Formula & Symmetry & System & Functional & Remark & Ionization energy [eV] \\
\hline
orthorhombic CuSnIrS$_4$ & Imma & (101) facet, top layer Sn, then Cu, from the bulk band edges & HSE & - & 4.8 \\
tetragonal ordered BaZr$_{0.75}$Ti$_{0.25}$O$_3$ & I4mm & (100) facet, top layer Ba$_4$O$_4$, then Zr$_3$TiO$_8$, from the bulk band edges & HSE & - & 4.4 \\
orthorhombic RuSbAs & Pmn2$_1$ & (010) facet, top layer Sb, then Ru, from the bulk band edges & HSE & - & 5.3 \\
cubic La$_3$Au$_3$Bi$_4$ & I-43d & (100) facet, top layer 2 Bi, then La$_2$Au$_2$, from the bulk band edges & r²SCAN+rVV10 & - & 4.4 \\
Ba2ZnS3 & Pnma & (100) surface, ending in Ba over S (out of ZnS), half a plane of Ba, S, Zn (out of ZnS) and S, from the bulk band edges & r²SCAN+rVV10 & - & 2.9 \\
antiperovskite Ca3SnO & Pm-3m & (210) surface, ending in CaSn over Ca2O, from the bulk band edges & HSE & - & 3.2 \\
rhombohedral NaTmS$_2$ & R-3m & (10-14) facet, top layer S, then NaTm, from the bulk band edges & r²SCAN & 4f levels left out & 5.5 \\
TlTmTe2 & R-3m & (01-12) surface, ending in Te over TlTm, from the bulk band edges & r²SCAN+rVV10 & 4f levels left out & 4.8 \\
rhombohedral rhodium trifluoride & R-3c & (01-12) facet, top layer a half-occupied layer of F, then F and Rh, from the bulk band edges & r²SCAN & - & 8.2 \\
SrAgSeF & P4/nmm & (101) surface, ending in Sr over AgF, from the bulk band edges & r²SCAN & - & 3.4 \\
tetragonal Sr$_2$Ca$_2$P$_2$O & I4/mmm & (101) facet, top layer Sr, then P, from the bulk band edges & r²SCAN & - & 2.7 \\
chalcopyrite zinc tin arsenide & - & (001) facet, top layer a half-occupied layer of As, then ZnSn, from the bulk band edges & r²SCAN+rVV10 & - & 5.1 \\
orthorhombic bismuth tantalate & Pnna & (010) facet, top layer a half-occupied layer of Bi, then O, from the bulk band edges & r²SCAN & - & 5.2 \\
RhPS & Pca21 & (010) surface, ending in S over Rh, from the bulk band edges & r²SCAN & - & 5.8 \\
Na2CO3 & C2/m & (001) surface, ending in half a plane of Na over O, from the bulk band edges & r²SCAN & - & 4.0 \\
rhombohedral CsMgH$_3$ & R-3m & (10-11) facet, top layer a half-occupied layer of CsH, then Cs, from the bulk band edges & r²SCAN & - & 3.8 \\